DFT results

At the r2SCAN level, ZrSc<sub>4</sub>N<sub>5</sub> (Immm) shows a phonon energy ħω below which 50% of the resistivity ρ(77 K) arises of 25 meV.
According to r2SCAN, CuZrSiAs (P4/nmm) has a phonon energy ħω below which 50% of the resistivity ρ(77 K) arises of 21 meV.
According to r2SCAN, PdSrP (P6<sub>3</sub>/mmc) has a phonon energy ħω below which 50% of the resistivity ρ(77 K) arises of 10 meV.
According to r2SCAN, NbO (Pm-3m) has a phonon energy ħω below which 50% of the resistivity ρ(77 K) arises of 20 meV.
According to r2SCAN, Y<sub>5</sub>SiS<sub>4</sub> (I4/m) has a phonon energy ħω below which 50% of the resistivity ρ(77 K) arises of 16 meV.
According to r2SCAN, ZnZr (Pm-3m) has a phonon energy ħω below which 50% of the resistivity ρ(77 K) arises of 12 meV.
According to PBEsol+SOC, InPt<sub>2</sub>Y (P6<sub>3</sub>/mmc) has a phonon energy ħω below which 50% of the resistivity ρ(77 K) arises of 10 meV.
According to r2SCAN, TiO (P-62m) has a phonon energy ħω below which 50% of the resistivity ρ(77 K) arises of 20 meV.